1. indium(III) phosphide, P<sub>In</sub>-Be<sub>In</sub> complex, defect charge -1, Cs point symmetry: HSE06 at r2SCAN's lattice (remark: further local modes may be missing; the cell may be too small) average Be–P bond length (4 bonds of the defect Be, 64-site supercell, single k-point) 2.243 Å, average distance between the defect P atom and 3 neighboring P atoms (64-site supercell, single k-point) 2.313 Å